Calculations on the reaction CNH2* → NH2* + C* on Si-terminated ZrSi2(021) (axes c < a < b) with RPBE//rev-vdW-DF2 yield an activation barrier from the adsorbed reactant of 0.43 eV.